1. BaCu2GeSe4 [I222], +1.5% biaxial strain in the (001) plane: DFT-LDA strain energy 2.622 meV per atom, mean in-plane normal stress in the tension-positive convention 1.193 GPa
2. O3-NaCoO₂, (0001) biaxial strain, ε = -2%: PET-MAD-S 1.6+D3(BJ) (machine-learned potential) strain energy 9.016 meV per atom, mean in-plane normal stress in the tension-positive convention -8.117 GPa
3. orthorhombic TeO₂ [Fdd2], -1% [010] uniaxial strain: DFT (PBEsol) (remark: doubtful: it relaxed to a cell whose proportions differ from the given one's by over 8%) strain energy 0.517 meV per atom, σ_uniaxial (tensile > 0) -1.006 GPa
4. hexagonal NaGeSb [P6₃mc], under biaxial strain of +2% in the (0001) plane, other dimensions fixed: optB88-vdW strain energy 5.030 meV per atom, mean in-plane normal stress in the tension-positive convention 1.481 GPa
5. tetragonal Ga₄As₂BiP [I4̄], (110) biaxial strain, ε = +1.6%: r2SCAN meta-GGA strain energy 5.458 meV per atom, mean in-plane normal stress in the tension-positive convention 2.219 GPa
6. trigonal Sn₃S₂Se₄ [P3m1], +0.5% [0001] uniaxial strain: SevenNet-l3i5+D3(BJ) (machine-learned potential) strain energy 0.042 meV per atom, σ_uniaxial (tensile > 0) 0.106 GPa
7. akimotoite (MgSiO₃), -1.5% [11̄00] uniaxial strain: rigid-ion Morse (force field) strain energy 1.465 meV per atom, σ_uniaxial (tensile > 0) -3.563 GPa
8. BaSrScNbO6 [Cm], -0.5% biaxial strain in the (001) plane: DFT (PBEsol) strain energy 0.623 meV per atom, mean in-plane normal stress in the tension-positive convention -1.504 GPa
9. monoclinic ordered Sn₀.₂₅Ge₀.₇₅S [Pm], under biaxial strain of +2.4% in the (001) plane, other dimensions fixed: r²SCAN+rVV10 strain energy 7.521 meV per atom, mean in-plane normal stress in the tension-positive convention 2.144 GPa
10. tetradymite (Bi₂Te₂S), +2.4% [112̄0]/[0001] shear strain: rev-vdW-DF2 strain energy 1.153 meV per atom, shear stress τ 0.468 GPa
11. hexagonal NaIrTe₂ [P6₃/mmc], under biaxial strain of +1.5% in the (0001) plane, other dimensions fixed: MS1 strain energy 5.482 meV per atom, mean in-plane normal stress in the tension-positive convention 2.347 GPa
12. orthorhombic Cu₅Ga [Cmmm], (001) biaxial strain, ε = +2%: HSE06 hybrid DFT (remark: doubtful) strain energy 1.453 meV per atom